Computed values

Tl5GaS4 (space group Pmmn) | r2SCAN+rVV10 | nearest-neighbour bond length d(Ga–S) 2.27 Å | nearest-neighbour bond length d(Tl–S) 2.83 Å